Relaxed structures from a DFT study of these cases:
- C on O's site with added H near the interface of amorphous HfO2 on amorphous InGaZnO4
- C on O's site near the interface of amorphous HfO2 on amorphous InGaZnO4

They can include metastable forms and reference structures, such as a clean host or a free molecule. Learned potentials proposed many of the starting structures, and made any amorphous part.

A periodic cell (CGa20HHf40In20O159Zn20, charge +3), relaxed in r2SCAN:
261
Lattice="11 0 0 0 11 0 0 0 26.3517" pbc="T T T"
O 7.975 1.094 0.086
O 6.125 8.397 0.131
In 1.801 9.312 0.279
O 5.285 0.089 0.439
O 4.497 5.676 0.412
Ga 0.889 4.36 0.687
O 10.337 5.548 0.739
O 3.512 8.245 0.66
Zn 5.289 2.034 1.011
In 9.648 2.119 0.967
O 0.275 7.897 1.18
O 7.688 9.806 1.547
Zn 7.003 7.498 1.633
O 7.193 5.432 1.763
In 4.919 9.596 1.813
In 1.915 1.048 1.874
O 0.771 2.846 1.948
O 1.856 5.408 1.943
In 9.739 9.498 1.927
O 0.802 10.254 1.888
Zn 7.34 0.623 2.113
Ga 9.05 5.505 2.138
In 3.721 6.56 2.149
O 3.676 2.19 2.153
O 6.64 2.414 2.409
O 8.779 7.428 2.39
O 9.246 3.667 2.615
Ga 0.754 6.81 2.605
O 9.319 0.836 2.703
O 3.272 10.519 2.746
Zn 2.938 3.802 2.833
O 5.358 7.774 2.803
Zn 6.232 4.192 3.013
O 2.132 7.807 3.256
O 5.864 10.893 3.415
O 4.502 4.864 3.467
O 10.471 5.923 3.626
Ga 1.769 9.659 3.562
Zn 4.29 1.04 3.688
In 0.086 3.821 3.766
Zn 8.227 2.48 3.937
O 10.356 9.223 3.984
O 1.255 0.651 4.082
O 1.96 4.02 4.513
In 10.234 0.314 4.619
In 9.103 7.552 4.594
In 5.792 7.348 4.782
O 7.451 6.063 4.909
Ga 6.852 10.444 4.865
O 7.339 8.731 4.955
O 6.794 3.301 5.05
O 10.118 2.656 5.167
O 3.873 6.654 5.228
O 8.209 0.684 5.286
O 2.408 9.588 5.328
O 3.799 1.922 5.376
In 3.656 4.568 5.544
Ga 3.023 8.039 6.045
In 2.093 0.651 6.051
Zn 5.524 2.131 6.107
Ga 7.143 4.737 6.146
O 5.96 0.095 6.368
O 0.04 10.674 6.499
O 9.817 7.484 6.584
O 4.793 8.498 6.715
Ga 10.61 3.098 6.894
Zn 0.263 8.772 6.863
O 5.483 5.021 6.966
Ga 7.789 0.934 7.139
O 1.758 7.532 7.237
O 1.006 1.947 7.449
O 0.017 4.8 7.455
O 8.331 4.826 7.547
Ga 4.84 10.16 7.512
O 3.034 4.357 7.555
Ga 9.674 6.088 7.732
Zn 5.457 6.975 7.705
O 9.258 2.145 7.792
O 6.559 2.215 7.763
O 3.122 10.795 7.756
Zn 1.695 5.741 7.942
O 8.499 10.564 8.128
In 10.47 0.426 8.427
Zn 2.232 2.837 8.618
Ga 4.657 4.448 8.739
O 7.092 7.302 8.686
O 0.496 9.505 8.889
In 7.946 3.353 9.053
O 5.728 10.396 9.098
O 4.449 6.288 9.22
Ga 2.291 9.985 9.242
In 7.523 9.188 9.318
O 4.092 2.741 9.358
Zn 5.57 1.402 9.473
O 10.026 6.683 9.52
O 3.624 8.83 9.774
O 6.248 4.438 9.939
O 1.984 5.778 9.886
Ga 10.771 8.348 10.177
O 10.105 0.933 10.397
O 7.228 1.856 10.404
O 1.393 2.886 10.405
Ga 3.08 7.161 10.444
O 2.15 0.294 10.476
In 6.243 6.53 10.494
O 9.144 9.096 10.744
O 8.872 3.952 10.892
Ga 4.78 9.919 10.942
Ga 9.469 5.697 11.02
Ga 1.528 4.545 11.128
O 1.335 8.019 11.105
O 6.338 8.764 11.188
O 4.88 0.746 11.258
In 3.2 1.968 11.284
In 8.41 0.528 11.432
Zn 0.578 0.407 11.504
Zn 6.859 3.314 11.753
O 7.961 6.464 11.781
O 4.443 6.655 11.829
O 10.968 5.123 11.983
O 3.061 4.026 12.085
O 3.905 9.361 12.491
O 0.204 9.9 12.641
In 9.851 3.209 12.727
In 8.399 8.405 12.709
Ga 4.261 5.117 12.853
Ga 0.952 8.281 12.945
O 8.032 2.077 13
O 10.982 1.461 13.116
Zn 5.27 8.121 13.066
O 5.964 4.355 13.16
O 8.195 10.473 13.194
O 10.246 7.444 13.297
H 4.667 1.605 13.475
O 1.861 6.687 13.496
Zn 7.36 5.785 13.792
C 3.701 1.714 13.97
O 0.602 3.736 14.03
O 9.064 4.775 13.988
O 6.881 7.701 14.084
Zn 10.281 10.646 14.071
Hf 0.112 5.702 14.155
Zn 3.298 9.948 14.151
Hf 1.509 1.986 14.404
Hf 7.658 1.001 14.743
O 3.548 2.914 14.666
O 4.209 5.607 14.656
O 1.742 8.84 14.822
O 3.537 0.679 14.995
O 4.404 8.407 14.979
Hf 2.875 7.056 15.262
O 0.727 0.183 15.437
O 6.074 2.163 15.49
Hf 5.268 4.034 15.494
O 8.978 2.47 15.645
O 6.314 10.62 15.556
O 9.135 10.98 15.628
O 1.566 5.592 15.808
O 6.936 5.135 15.911
O 10.082 6.08 15.904
Hf 8.947 4.436 16.157
Hf 5.98 8.681 16.204
O 1.141 2.387 16.304
Hf 10.331 1.311 16.691
Hf 4.997 0.742 16.781
Hf 1.092 9.58 16.767
O 7.685 7.943 16.923
O 2.308 7.78 17.141
O 4.467 3.963 17.289
O 10.694 8.181 17.26
O 10.816 4.19 17.43
Hf 0.502 6.284 17.421
O 5.159 7.32 17.557
O 4.924 9.883 17.609
Hf 2.17 3.374 17.683
O 10.562 10.637 17.868
O 3.552 1.795 18.05
O 8.278 4.647 17.997
Hf 6.882 6.179 18.109
O 2.333 10.296 18.101
O 6.147 1.445 18.182
Hf 8.986 8.809 18.243
O 9.49 1.942 18.396
O 2.058 5.234 18.559
Hf 3.582 8.493 18.803
O 8 10.479 18.793
O 1.258 2.325 19.029
Hf 5.289 3.187 19.181
Hf 10.054 3.766 19.305
O 10.608 6.06 19.299
O 8.126 7.227 19.294
O 5.857 5.173 19.466
Hf 2.689 0.777 19.692
O 1.705 7.897 19.705
Hf 9.81 0.412 19.753
Hf 6.615 0.475 20.043
O 9.968 9.025 20.03
O 6.962 2.568 20.278
O 3.445 9.944 20.348
O 4.694 1.365 20.365
Hf 1.461 5.899 20.395
O 4.365 7.492 20.388
O 0.723 0.075 20.523
O 8.725 4.7 20.458
O 4.14 3.842 20.701
O 9.914 2.215 20.802
O 0.511 4.18 20.836
Hf 9.303 6.571 20.941
Hf 0.729 9.101 21.107
O 8.317 0.315 21.166
O 2.414 1.907 21.445
O 6.177 9.948 21.423
Hf 4.713 5.75 21.496
O 0.191 7.035 21.754
Hf 0.565 2.371 21.92
Hf 7.714 3.623 21.859
O 8.083 7.804 21.929
O 2.639 6.016 21.988
O 6.558 5.263 22.149
Hf 4.31 9.248 22.167
Hf 4.225 2.367 22.331
O 2.214 8.74 22.493
Hf 8.046 9.752 22.482
O 10.2 9.541 22.622
O 4.165 0.212 22.8
O 8.937 5.455 22.806
O 6.268 2.492 22.902
O 5.142 7.404 22.954
O 4.207 4.308 23.157
O 8.838 2.858 23.375
O 0.654 0.86 23.463
Hf 7.292 6.714 23.539
Hf 1.642 7.031 23.479
O 0.549 3.46 23.575
O 8.612 0.039 24.102
O 7.251 8.757 24.126
O 3.357 2.125 24.291
Hf 10.505 10.447 24.445
Hf 9.74 4.451 24.451
O 0.176 6.062 24.541
O 4.063 9.258 24.468
O 6.215 0.345 24.566
Hf 7.364 2.062 24.652
O 3.038 6.359 24.705
Hf 4.217 0.229 24.85
O 5.94 5.855 24.834
O 0.737 8.643 24.896
Hf 1.285 2.063 25.015
Hf 4.034 4.354 25.134
O 8.598 6.416 25.149
Hf 4.672 7.455 25.299
O 8.21 3.729 25.636
O 5.602 3.082 25.737
Hf 7.349 10.051 25.807
O 10.769 3.282 25.918
Hf 10.248 7.295 25.85
O 9.391 9.238 25.947
O 10.925 0.773 25.987
O 2.297 3.724 25.993
O 2.477 0.36 26.097
Zn 6.744 4.832 26.33

A periodic cell (CGa20HHf40In20O159Zn20, net moment 1 μB), relaxed in r2SCAN:
261
Lattice="11 0 0 0 11 0 0 0 26.3517" pbc="T T T"
O 7.896 1.059 0.051
O 6.057 8.409 0.102
In 1.73 9.333 0.233
O 4.375 5.711 0.399
O 5.188 0.105 0.454
O 3.445 8.28 0.642
Ga 0.873 4.344 0.705
O 10.369 5.588 0.819
In 9.549 2.162 0.894
Zn 5.233 2.039 1.005
O 0.224 7.949 1.126
O 7.625 9.805 1.532
Zn 6.953 7.487 1.594
O 7.168 5.432 1.683
In 4.862 9.585 1.815
O 0.738 10.304 1.843
In 1.881 1.071 1.89
In 9.69 9.537 1.867
O 0.724 2.846 1.955
O 1.834 5.369 1.998
Zn 7.27 0.61 2.114
O 3.651 2.2 2.205
Ga 9.003 5.522 2.174
In 3.643 6.605 2.156
O 8.763 7.455 2.297
O 6.614 2.433 2.358
Ga 0.677 6.8 2.512
O 9.228 3.685 2.591
O 9.242 0.892 2.677
O 5.334 7.758 2.785
O 3.209 10.497 2.775
Zn 6.206 4.216 2.948
Zn 2.988 3.816 2.955
O 2.027 7.85 3.137
O 5.836 10.863 3.443
O 4.528 4.955 3.497
O 10.451 5.944 3.62
Ga 1.662 9.655 3.551
Zn 4.231 0.972 3.713
In 0.097 3.854 3.765
Zn 8.197 2.479 3.855
O 10.284 9.274 3.933
O 1.195 0.649 4.075
In 9.064 7.587 4.525
In 10.173 0.349 4.605
O 1.978 3.997 4.619
O 7.611 5.954 4.559
In 5.734 7.104 4.746
Ga 6.773 10.339 4.916
O 6.789 3.247 5.03
O 7.212 8.602 5.007
O 10.086 2.685 5.148
O 3.639 6.807 5.075
O 8.151 0.604 5.275
O 3.75 1.751 5.415
O 2.159 9.533 5.378
In 3.606 4.785 5.655
Ga 7.237 4.78 5.935
In 2.012 0.623 6.073
Zn 5.466 2.137 6.059
Ga 2.979 8.097 6.151
O 5.957 0.047 6.446
O 5.591 5.529 6.397
O 9.838 7.529 6.495
O 10.934 10.757 6.53
Zn 0.26 8.844 6.83
Ga 10.576 3.122 6.877
O 4.7 8.49 6.855
Ga 7.773 0.947 7.102
O 0.064 4.821 7.412
O 8.321 4.881 7.427
O 1.737 7.585 7.385
O 0.969 1.981 7.468
Ga 9.713 6.116 7.618
Ga 4.804 10.158 7.608
O 6.529 2.253 7.703
O 9.22 2.183 7.789
O 3.169 4.498 7.758
Zn 5.505 6.943 7.769
O 3.061 10.755 7.778
Zn 1.683 5.81 8.127
O 8.467 10.661 8.217
In 10.441 0.506 8.524
Zn 2.183 2.958 8.534
O 7.149 7.35 8.71
O 0.467 9.563 8.88
In 7.832 3.418 8.967
O 5.621 10.511 9.233
Zn 5.547 1.437 9.325
O 4.508 6.362 9.336
Ga 2.272 9.967 9.277
O 4.01 2.568 9.367
O 10.171 6.684 9.392
In 7.51 9.252 9.354
Ga 4.392 4.471 9.471
O 3.636 8.917 9.949
O 6.237 4.473 10.008
O 2.012 5.903 10.064
Ga 10.82 8.329 10.13
O 7.07 1.867 10.42
O 1.363 3.079 10.35
O 1.989 0.293 10.47
O 10.021 1.034 10.562
O 8.988 3.909 10.641
In 6.383 6.63 10.574
Ga 3.182 7.228 10.585
O 9.214 9.075 10.718
Ga 9.604 5.635 10.832
In 2.981 1.996 11.18
O 1.359 8.207 11.161
O 6.419 8.836 11.153
Ga 4.805 9.811 11.197
Ga 1.71 4.594 11.342
In 8.222 0.475 11.447
O 3.655 4.239 11.379
Zn 0.449 0.171 11.548
O 8.194 6.421 11.671
O 4.703 0.62 11.808
Zn 6.916 3.26 11.789
O 10.994 5.071 11.909
O 4.624 6.784 11.891
In 10.041 3.011 12.309
Ga 4.463 5.171 12.738
In 8.792 8.505 12.778
O 4.124 9.189 12.813
O 10.894 9.772 12.759
O 8.209 2.078 12.931
C 3.827 1.074 12.962
Ga 1.049 8.29 13.032
O 0.373 1.544 13.08
O 6.136 4.401 13.099
O 7.996 10.471 13.227
O 1.714 3.918 13.295
O 2.042 6.672 13.411
O 10.476 7.281 13.388
Zn 5.595 8.144 13.409
H 4.496 1.741 13.528
Zn 7.787 5.728 13.592
O 9.527 4.47 13.909
O 7.313 7.591 13.863
Hf 0.34 5.537 14.057
Zn 3.456 10.366 14.169
Zn 10.798 10.911 14.211
Hf 2.008 2.177 14.252
O 4.198 5.424 14.546
O 1.896 8.881 14.722
Hf 7.825 0.93 14.763
O 6.102 2.238 15.155
Hf 3.018 7.094 15.199
O 4.787 8.032 15.269
Hf 5.566 4.16 15.357
O 9.453 0.036 15.522
O 7.277 5.147 15.49
O 1.168 0.346 15.578
O 3.492 2.723 15.649
O 8.955 2.433 15.748
O 0.79 2.844 15.662
O 1.763 5.503 15.813
O 10.299 5.994 15.811
O 6.531 10.831 15.888
Hf 9.081 4.402 16.094
O 3.978 10.531 16.06
Hf 4.902 1.22 16.525
Hf 10.542 1.425 16.728
Hf 5.745 9.085 16.699
Hf 1.246 9.627 16.759
O 7.442 8.049 16.952
O 2.335 7.778 17.068
O 10.752 8.197 17.13
Hf 2.032 3.434 17.268
O 5.435 4.363 17.319
Hf 0.607 6.338 17.366
O 10.869 4.147 17.484
O 10.629 10.628 17.819
O 8.274 4.703 17.9
O 5.018 7.442 17.904
O 6.045 1.523 18.099
Hf 6.696 6.172 18.131
Hf 9.002 8.742 18.118
O 1.166 1.894 18.22
O 3.599 2.301 18.178
O 2.377 10.226 18.24
O 9.419 1.945 18.334
O 2.116 5.134 18.482
O 5.178 9.94 18.553
O 8.024 10.408 18.612
Hf 3.565 8.507 19.008
Hf 5.296 3.264 19.16
Hf 9.838 3.797 19.24
O 10.607 6.051 19.215
O 8.113 7.205 19.197
Hf 9.664 0.399 19.635
Hf 2.626 0.839 19.578
O 5.816 5.366 19.696
O 1.687 7.78 19.665
Hf 6.351 0.231 19.779
O 10.005 8.899 19.944
O 6.889 2.594 20.213
O 4.603 1.284 20.329
Hf 1.399 5.757 20.318
O 0.561 0.19 20.508
O 8.648 4.798 20.474
O 0.478 3.989 20.6
O 3.014 9.967 20.574
O 4.273 7.634 20.669
O 9.722 2.216 20.761
O 4.179 3.842 20.754
Hf 9.271 6.693 20.865
O 8.124 0.188 20.962
Hf 0.801 9.144 21.007
O 2.3 1.993 21.267
O 6.012 9.91 21.464
Hf 4.681 5.736 21.574
O 0.17 6.98 21.69
Hf 0.42 2.236 21.837
Hf 7.614 3.596 21.782
O 2.552 5.921 21.937
O 7.966 7.816 21.874
Hf 4.19 9.236 22.244
Hf 4.152 2.342 22.283
O 6.512 5.224 22.265
Hf 7.922 9.774 22.41
O 10.12 9.566 22.53
O 2.085 8.683 22.56
O 4.047 0.245 22.813
O 8.934 5.541 22.814
O 6.18 2.455 22.874
O 5.096 7.395 23.082
O 4.153 4.296 23.177
O 8.747 2.856 23.299
O 0.636 0.811 23.412
Hf 1.541 6.95 23.408
O 0.433 3.405 23.474
Hf 7.264 6.715 23.552
O 8.534 0.083 24.017
O 7.258 8.753 24.116
O 3.268 2.137 24.259
Hf 9.694 4.421 24.361
Hf 10.426 10.418 24.36
O 3.972 9.283 24.48
O 6.135 0.308 24.553
Hf 7.313 2.003 24.585
O 0.103 6.029 24.552
O 2.963 6.345 24.66
Hf 4.136 0.257 24.851
O 5.906 5.843 24.873
O 0.63 8.633 24.872
Hf 1.208 2.069 24.968
Hf 3.993 4.348 25.144
O 8.524 6.359 25.205
Hf 4.593 7.428 25.29
O 8.221 3.63 25.615
O 5.555 3.066 25.719
Hf 10.181 7.278 25.847
Hf 7.287 10.031 25.788
O 10.81 0.8 25.887
O 10.75 3.327 25.893
O 9.316 9.246 25.907
O 2.255 3.7 25.985
O 2.39 0.403 26.091
Zn 6.8 4.802 26.259

A periodic cell (CGa20HHf40In20O159Zn20, charge +4, net moment 1 μB), relaxed in r2SCAN:
261
Lattice="11 0 0 0 11 0 0 0 26.3517" pbc="T T T"
O 8.022 1.032 0.098
O 6.185 8.363 0.115
In 1.861 9.288 0.285
O 5.338 0.064 0.432
O 4.565 5.639 0.397
O 3.571 8.217 0.644
Ga 0.974 4.347 0.699
O 10.39 5.517 0.721
Zn 5.325 2.004 1.012
In 9.651 2.135 0.957
O 0.337 7.867 1.181
Zn 7.054 7.495 1.634
O 7.722 9.77 1.556
O 7.242 5.427 1.767
In 4.946 9.584 1.805
In 1.944 1.031 1.891
O 1.916 5.412 1.943
In 9.781 9.489 1.914
O 0.839 10.232 1.879
O 0.862 2.859 1.977
Zn 7.373 0.595 2.111
Ga 9.102 5.491 2.125
In 3.774 6.541 2.118
O 3.724 2.161 2.158
O 6.695 2.408 2.397
O 8.836 7.415 2.382
O 9.292 3.654 2.598
Ga 0.807 6.797 2.619
O 9.347 0.823 2.688
Zn 2.963 3.769 2.826
O 5.4 7.765 2.784
O 3.291 10.492 2.754
Zn 6.253 4.186 2.989
O 2.175 7.801 3.27
O 5.889 10.883 3.412
O 4.527 4.864 3.455
O 10.512 5.909 3.623
Ga 1.768 9.642 3.555
Zn 4.304 1.007 3.694
In 0.117 3.808 3.766
Zn 8.236 2.495 3.92
O 10.403 9.22 3.982
O 1.249 0.672 4.063
O 1.989 4.013 4.514
In 10.232 0.319 4.6
In 9.132 7.55 4.571
In 5.826 7.371 4.763
O 7.474 6.074 4.893
Ga 6.867 10.45 4.871
O 6.789 3.313 5.038
O 7.372 8.741 4.967
O 10.078 2.691 5.152
O 3.904 6.708 5.213
O 8.214 0.696 5.286
O 2.374 9.614 5.33
O 3.796 1.89 5.37
In 3.673 4.637 5.496
In 2.073 0.68 6.027
Ga 3.027 8.076 6.026
Zn 5.516 2.15 6.077
Ga 7.142 4.752 6.121
O 5.972 0.11 6.376
O 0.009 10.713 6.497
O 9.817 7.504 6.572
O 4.78 8.549 6.715
Zn 0.246 8.815 6.821
Ga 10.552 3.137 6.874
O 5.485 5.071 6.943
Ga 7.779 0.96 7.127
O 1.758 7.605 7.237
O 0.962 1.985 7.388
O 3.017 4.498 7.495
O 8.309 4.846 7.54
O 10.996 4.829 7.454
Ga 4.807 10.209 7.501
O 6.541 2.245 7.743
Ga 9.644 6.112 7.714
Zn 5.444 7.024 7.684
O 9.229 2.178 7.8
O 3.088 10.831 7.752
Zn 1.647 5.828 7.924
O 8.467 10.616 8.171
In 10.454 0.479 8.431
Zn 2.157 3.012 8.436
Ga 4.639 4.518 8.672
O 7.057 7.329 8.703
O 0.436 9.533 8.869
In 7.892 3.382 9.044
O 5.664 10.439 9.116
O 4.054 2.78 9.177
O 4.406 6.35 9.201
Ga 2.231 10.005 9.204
In 7.466 9.223 9.311
Zn 5.542 1.442 9.412
O 9.95 6.712 9.509
O 3.555 8.877 9.798
O 6.176 4.464 9.918
O 1.948 5.808 9.882
Ga 10.693 8.375 10.134
O 1.309 3 10.225
O 2.041 0.332 10.426
O 10.085 0.989 10.415
O 7.162 1.874 10.398
Ga 3.018 7.202 10.433
In 6.159 6.555 10.49
O 9.089 9.141 10.747
O 8.793 3.983 10.874
Ga 4.716 9.989 10.935
In 3.096 2.064 10.964
Ga 9.371 5.729 10.995
Ga 1.41 4.59 11.104
O 1.238 8.04 11.084
O 4.745 0.85 11.231
O 6.267 8.8 11.187
In 8.374 0.554 11.403
Zn 0.525 0.406 11.536
Zn 6.744 3.296 11.751
O 7.866 6.486 11.791
O 4.325 6.645 11.843
O 10.861 5.162 11.975
O 2.892 3.937 12.116
O 3.869 9.44 12.493
In 9.777 3.227 12.687
In 8.28 8.47 12.688
O 0.23 9.942 12.716
Ga 4.103 5.087 12.84
Ga 0.838 8.258 12.911
O 7.979 2.102 12.979
Zn 5.17 8.133 13.048
O 10.973 1.517 13.136
O 5.801 4.329 13.117
O 8.147 10.521 13.171
H 4.345 1.47 13.306
O 10.109 7.494 13.288
O 1.709 6.712 13.517
Zn 7.272 5.823 13.713
O 0.507 3.825 14.018
O 8.956 4.72 13.995
O 6.795 7.787 14.073
Zn 10.339 10.681 14.145
C 3.692 1.562 14.178
Hf 10.881 5.761 14.189
Zn 3.17 9.861 14.162
Hf 1.374 2.157 14.507
Hf 7.637 0.993 14.709
O 3.453 2.776 14.723
O 3.966 5.48 14.671
O 1.637 8.868 14.887
O 4.309 8.326 14.963
O 3.643 0.553 15.051
Hf 2.734 7.044 15.297
O 6.038 2.192 15.43
O 0.768 0.334 15.543
Hf 5.243 4.066 15.472
O 6.332 10.61 15.526
O 6.79 5.304 15.61
O 9.14 10.991 15.612
O 8.884 2.458 15.697
O 1.3 5.67 15.801
O 9.769 6.085 15.912
Hf 5.937 8.69 16.127
Hf 8.625 4.4 16.181
O 0.979 2.656 16.389
Hf 10.266 1.32 16.756
Hf 1.08 9.557 16.838
Hf 5.087 0.753 16.851
O 7.604 8.023 16.983
O 2.323 7.806 17.16
O 4.458 3.916 17.304
O 10.662 8.132 17.283
Hf 0.212 6.162 17.411
O 10.192 4.302 17.535
O 5.099 7.339 17.557
O 4.937 9.887 17.59
Hf 2.372 3.284 17.69
O 7.302 4.375 17.811
O 3.515 1.583 17.922
O 10.531 10.607 17.87
O 6.253 1.51 18.182
Hf 6.771 6.334 18.169
O 2.302 10.228 18.192
Hf 8.992 8.837 18.273
O 9.597 1.91 18.53
O 1.902 5.101 18.467
Hf 3.583 8.511 18.818
O 8.018 10.498 18.832
O 1.328 2.371 19.054
Hf 5.727 3.413 19.116
O 8.268 7.156 19.258
O 10.708 6.016 19.406
Hf 10.376 3.639 19.474
O 5.853 5.462 19.648
Hf 2.789 0.746 19.721
O 1.762 7.883 19.742
Hf 9.878 0.352 19.855
O 10.021 9.102 20.039
Hf 6.67 0.483 20.084
O 4.774 1.299 20.328
O 7.101 2.548 20.327
O 8.824 4.571 20.327
Hf 1.567 5.907 20.371
O 3.488 9.94 20.378
O 4.391 7.559 20.451
O 0.816 0.072 20.579
O 4.404 3.809 20.631
O 10.048 2.166 20.946
O 0.699 4.155 20.967
Hf 9.38 6.451 20.965
Hf 0.799 9.087 21.149
O 8.375 0.31 21.226
O 2.543 1.92 21.437
O 6.264 9.901 21.428
Hf 4.817 5.745 21.533
O 0.266 7.001 21.759
Hf 7.89 3.58 21.91
O 8.194 7.741 21.927
Hf 0.718 2.301 22.033
O 2.73 5.99 21.975
O 6.692 5.205 22.166
Hf 4.393 9.201 22.155
Hf 4.371 2.343 22.274
O 2.281 8.707 22.513
Hf 8.125 9.699 22.491
O 10.283 9.521 22.637
O 4.255 0.19 22.78
O 9.075 5.333 22.761
O 6.403 2.46 22.899
O 5.26 7.359 22.964
O 4.306 4.271 23.12
O 0.789 0.798 23.517
O 8.942 2.817 23.474
Hf 7.378 6.664 23.538
Hf 1.719 6.982 23.471
O 0.667 3.414 23.652
O 7.342 8.703 24.126
O 8.681 10.988 24.116
O 3.459 2.114 24.285
O 4.149 9.217 24.444
Hf 9.837 4.41 24.523
Hf 10.571 10.42 24.478
O 6.284 0.309 24.562
O 0.27 6.024 24.559
Hf 7.426 2.026 24.688
O 3.128 6.304 24.679
Hf 4.286 0.198 24.821
O 6.032 5.808 24.836
O 0.798 8.612 24.906
Hf 1.391 2.019 25.081
Hf 4.108 4.304 25.106
O 8.702 6.337 25.104
Hf 4.752 7.412 25.287
O 5.688 3.051 25.735
O 8.317 3.662 25.742
Hf 10.327 7.269 25.85
Hf 7.403 10.01 25.808
O 10.977 0.748 26.016
O 10.869 3.246 25.957
O 2.395 3.687 26.028
O 9.448 9.198 25.963
O 2.546 0.331 26.096
Zn 6.807 4.786 26.345
